Calculated properties

MGGAC predicts that Bi2SnHg [Fm-3m] (remark: doubtful) has a DOS near E_F (about ±0.2 eV) of 0.644 states/eV per atom and an average v_F of 8.506 10⁵ m/s.
HSE12 predicts that Cd2ZnCo6Si3 [Cmmm] has a computed electronic band gap of 0.0 eV.
DSH gives a gold-on-yttrium substitution (site 1 of 2) in cubic yttrium oxide [Ia-3] (1 in every 16 substituted) a computed E_gap (HOMO-LUMO) of 4.151 eV, a total spin magnetic moment of the cell of 2 Bohr magnetons and a maximum local spin moment of 0.933 Bohr magnetons.
HSE06 predicts that a tantalum-on-niobium substitution (site 2 of 2) in MoNb2Zr3N6 [P3m1] (1 in every 8 substituted) (remark: doubtful: it includes the strain energy of another functional's geometry) has an energy of substitution of 0.0 eV.
PET-OMat-S (machine-learned potential) gives the (010) Al3Ag3Co2 surface [Cm] (7.2 Å thick layer) a γ_surf of 1.4 J m-2.
r²SCAN predicts that a phosphorus-on-sulfur substitution (next to 1 Co and 3 Cr) in GaCoCr4S8 [F-43m] (1 in every 32 substituted) has a computed E_gap (HOMO-LUMO) of 0.000 eV.
r²SCAN gives NbZr2HfS8 [C2/m] a DOS near E_F (about ±0.4 eV) of 0.319 states/eV per atom.
PBEsol gives a neutral selenium antisite on the nickel site (10-fold site) in a sheet of AlNi5Se2 (cell size N_atoms = 32) (remark: doubtful) a workfunction of 4.6 eV.
HSE06 predicts that the (100) surface of Sc5Co2In4 [Pbam] (11.2 Å film) has a DOS near E_F (about ±0.2 eV) of 0.460 states/eV per atom.
rVV10 gives Pb substituting for V in 1T-VSe2 [P-3m1] (25% Pb) a cell length a of 3.749 Å, a lattice parameter c of 5.754 Å, an average nearest-neighbor distance at the 6-coordinate dopant site of 2.848 Å and a change in average atomic volume of 12.33 %.
r2SCAN+SOC predicts that HfBaAs2 [R-3m] has a DOS near E_F (about ±0.4 eV) of 0.149 states/eV per atom.
r2SCAN+rVV10 predicts that a zinc-on-silicon substitution (next to 2 Si and 6 Zr) in ZrSi2 (zirconium disilicide) [C2/c] (1 in every 20 substituted) has a DOS near E_F (about ±0.4 eV) of 0.194 states/eV per atom.
r²SCAN predicts that Pt2RhTi3 [P4/mmm] has a bulk modulus of 209 GPa.
PBEsol+DMFT gives the (110) Ga2NiRh3 surface [P4/mmm] (6.3 Å thick layer) a largest long-lived d-shell local moment in the paramagnetic state of 0.605 Bohr magnetons, a largest instantaneous d-shell magnetic moment of 1.208 Bohr magnetons and a quasiparticle mass renormalization of 1.743.
PBEsol predicts that a neutral C interstitial in Ti2C [Fd-3m] (24-atom cell) has a DOS near E_F (about ±0.4 eV) of 0.518 states/eV per atom.
optB88-vdW predicts that a neutral Y vacancy in Y3Rh3In2 [P63/mcm] (32-atom cell) has a DOS near E_F (about ±0.4 eV) of 0.657 states/eV per atom.
r²SCAN predicts that Y4BiTe3 [I4/mmm] has a DOS near E_F (about ±0.2 eV) of 0.501 states/eV per atom.
LDA gives Sb substituting for Ge in CaGe2P2 [R-3m] (1 in 14) (remark: doubtful: it includes the strain energy of another functional's geometry) an energy of substitution of 0.9 eV.
HSE06 gives VNb2Hf2C5 [R-3m] a DOS near E_F (about ±0.4 eV) of 0.234 states/eV per atom.
r²SCAN gives Ca3BaGe2 [Pmc2_1] a volume per atom of 31 Å^3/atom.
HSE12s gives the (11-20) InAgTi surface [P6_3/mmc] (7.0 Å thick layer) a DOS near E_F (about ±0.2 eV) of 0.719 states/eV per atom.
PBEsol predicts that Bi2MnZr6 [P-62m] has a DOS near E_F (about ±0.4 eV) of 0.945 states/eV per atom, a near-E_F spin polarization of -0.19 % and a maximum local spin moment of 0.941 Bohr magnetons.
r²SCAN gives the (10-10) Cd2MgS3 surface [P-3m1] (6.5 Å thick layer) an ionization potential (IP) of 5.0 eV.
SOGGA gives the (110) surface of ScCu2Al [Fm-3m] (4.3 Å film) a DOS near E_F (about ±0.2 eV) of 0.503 states/eV per atom.